First-principles data

With SevenNet-0 (machine-learned potential), we obtain for C54 titanium disilicide a formation energy of -0.60 eV per atom. Experimentally, it has a formation enthalpy of -42.9 kcal/mol (orthorhombic).
With PBE0@PBE, we obtain for the (110) surface of fluorite CdF2 in Fm-3m (9.5 Å film) a calculated band-gap energy of 5.77 eV. As measured, bulk CdF2 (cubic fluorite, Fm-3m) has a band gap of 8.0 eV.